Simulation summary

Compound & Symmetry & Case & Theory & Remark & Result & experimental value \\
\hline
ordered Mg$_{0.75}$Cd$_{0.25}$ & Pm$\bar{3}$m & (111) surface plane, 7.5 Å thick film & DFT (r2SCAN) & doubtful & density of electronic states g(E) within roughly 0.2 eV on either side of the Fermi level 0.480 states/eV per atom & - \\
Sr2HfRuO6 & C2/m & La substituting for Sr, 1 in 8 & DFT (r2SCAN) & - & density of electronic states g(E) within roughly 0.4 eV on either side of the Fermi level 0.245 states/eV per atom; spin polarization ratio near the Fermi energy -98.13 %; total spin magnetic moment of the cell 7 μB; largest local magnetic moment (spin contribution) 1.049 μB & - \\
L12 trititanium aluminide & - & - & DFT (PBE) & - & density of electronic states g(E) within roughly 0.4 eV on either side of the Fermi level 1.178 states/eV per atom; unscreened plasma energy averaged over polarisation directions 3.178 eV; orientationally averaged ρλ figure of merit 12.66 10⁻¹⁶ Ω m²; mixing energy relative to Al and Ti in the Fm$\bar{3}$m structure -307.0 meV/atom & - \\
orthorhombic lanthanum tantalate & - & (010) surface plane, 22.5 Å thick film & vdW-DF-C09 & - & electron affinity 2.9 eV & - \\
Ga$_2$InP$_2$As & Imm2 & (010) surface plane, 12.0 Å thick film & DFT (PBE) & - & electron affinity 4.4 eV & - \\
PtPdSi$_2$ & Pmn2$_1$ & gallium at the silicon position (site 1 of 2), 1 of 16 replaced & DFT-LDA & - & substitutional energy -0.3 eV & - \\
WMoS2Se2 & Cm & sheet, 1 layer & PBE+D3(BJ) & doubtful & electron affinity 3.6 eV & - \\
TaWS$_4$ & Pmma & sheet, 4L & PBE+D3(BJ) & - & cleaving energy 0.6 J/m2 & - \\
o-hafnia & Pca2$_1$ & lanthanum at the hafnium position, 1 of 8 replaced & DFT (PBEsol) & - & computed largest gap near E$_F$ 4.179 eV; computed HOMO-LUMO energy gap ΔE$_{HL}$ 0.000 eV & undoped HfO2 (amorphous): band gap 5.7 eV (electron energy loss spectroscopy) \\
ordered SrZr$_{0.5}$Ti$_{0.5}$O$_3$ & I4/m & (100) surface plane, 8.4 Å thick film & LDA+U & - & E$_{vac}$ − E$_{VBM}$ 6.1 eV & - \\
Cu$_2$AlN$_2$I & I$\bar{4}$m2 & (100) surface plane, 3.8 Å thick film & DFT (PBE) & - & density of electronic states g(E) within roughly 0.2 eV on either side of the Fermi level 0.808 states/eV per atom & - \\
rock-salt lead telluride & - & (001) surface plane, 9.6 Å thick film & DFT (PBE) & doubtful: it includes the strain energy of another functional's geometry & surface energy σ 0.2 J/m2 & - \\